Computed values

compound  space group  theory  remark  result
CrAu4Mg3  #139  DFT (PBEsol)  not the ground state  density of states within about 0.2 eV of the Fermi level 0.413 states/eV per atom; spin polarisation near the Fermi level 25.32 %; largest spin moment on one atom 3.492 μB
LaAlS3  #221  DFT (PBEsol)  -  volume 20 Å³/atom
calcium nickel nitride (CaNiN)  #131  DFT (r2SCAN)  -  formation energy -0.8 eV/atom
YHfN2  #166  hybrid DFT (HSE06)  -  density of states within about 0.2 eV of the Fermi level 0.178 states/eV per atom; mean Fermi velocity 10.54 10⁵ m/s